- IrCu₂Al₃ (C2/m, #12), Cd at the Al position (CdAl) (14-fold site), 1 in every 12 substituted: DFT (PBEsol) average DOS within approximately ±0.4 eV of the Fermi level 0.241 states/eV per atom